Computed values

When Sc substituting for Y in YB6 (Pm-3m) (1 in 4) is calculated with r²SCAN (remark: doubtful: it includes the strain energy of another functional's geometry), the energy of substitution is 1.20 eV. When a (11-20)-oriented surface of intermetallic BaHfAu2Ga2 (#187) (slab thickness = 8.9 Å) is calculated with HISS+SOC, the work function φ is 3.59 eV. When a neutral Nb vacancy (site 1 of 3) in NbVC (niobium vanadium carbide) (#156) (36-atom host supercell, chemical potentials taken from the elemental phases) is calculated with HSE06 (remark: doubtful: it includes the strain energy of another functional's geometry), the defect formation energy is 5.15 eV. When Rb at the Ba position in Ba2Nb5O9 (barium niobium oxide) (#123) (1/4 substitution) is calculated with HSE06, the near-Fermi-level density of states (DOS, window half-width ≈ 0.4 eV) is 0.113 states/eV per atom. When Zr3Te (zirconium telluride) (#123) is calculated with r²SCAN, the near-Fermi-level density of states (DOS, window half-width ≈ 0.4 eV) is 0.833 states/eV per atom. We ran r2SCAN+D3(BJ)-ATM on a (11-20)-oriented surface of intermetallic Mg4Pd3Au (#166) (slab thickness = 11.2 Å) and found that its work function φ is 4.12 eV. When a neutral Ge vacancy in RuCo3Ge3Si (#146) (supercell of 32 atoms) is calculated with r²SCAN, the near-Fermi-level density of states (DOS, window half-width ≈ 0.4 eV) is 0.315 states/eV per atom, the DOS spin polarization near EF is -9.99 %, the net μ_spin per cell is 9.952 μ_B and the maximum local spin moment is 1.346 μ_B. We ran HSE06 on PbHg3Se4 (lead mercury selenide) (#121) and found that its calculated band gap is 1.25 eV. We ran r²SCAN on a (110)-oriented surface of intermetallic Mg4Sc3Ag (#123) (slab thickness = 9.8 Å) and found that its specific surface energy is 1.08 J m-2. When Ga at the Si position in CdSiP2 (#122) (1/8 substitution) is calculated with r2SCAN-L, the energy of substitution is 0.63 eV. When a (110)-oriented surface of intermetallic TiW3 (#225) (slab thickness = 6.7 Å) is calculated with r²SCAN, the average nearest-neighbor distance is 2.684 Å, the vertical distance between the film's topmost and bottommost nuclei is 4.580 Å and the shortest interatomic distance d_min is 2.645 Å. We ran r²SCAN on intermetallic AgPt3AlGa (#26) and found that its ΔEf is -0.56 eV atom⁻¹. When Fr2MgSeS (#46) is calculated with GGA-PBEsol, the ΔEf is -1.22 eV atom⁻¹. When a two-dimensional (2D) nanosheet of Ca2MnBr6 (calcium manganese bromide) is calculated with HSE12s, the EA is 2.54 eV. When Sn at the Si position in Mn2Ni3Si (manganese nickel silicide) (#194) (1/6 substitution) is calculated with MACE-MPA-0 (machine-learned potential), the energy of substitution is 2.02 eV. When a (10-10)-oriented surface of ZrRh3Ge2 (zirconium rhodium germanide) (#194) (slab thickness = 7.3 Å) is calculated with r2SCAN+SOC, the near-Fermi-level density of states (DOS, window half-width ≈ 0.2 eV) is 0.624 states/eV per atom.